DFT results

tetragonal Ca2Rh4GeSb3 (P-4m2)
functional: DFT-r2SCAN
number of electrons in occupied 4d states per Rh atom: 8.6
normalized first moment of the occupied Rh 4d projected density of states about EF: -2.75 eV
number of electrons in occupied 4s states per Ge atom: 1.5
normalized first moment of the occupied Ge 4s projected density of states about EF: -8.95 eV
number of electrons in occupied 4p states per Ge atom: 2.9
normalized first moment of the occupied Ge 4p projected density of states about EF: -3.47 eV

Y4Co4In (C2/m)
functional: DFT-r2SCAN
second-order elastic constant C44: 36.3 GPa
second-order elastic constant C55: 32.5 GPa
second-order elastic constant C66: 42.7 GPa
second-order elastic constant C15: 7.1 GPa
second-order elastic constant C25: 4.4 GPa
second-order elastic constant C35: -3.5 GPa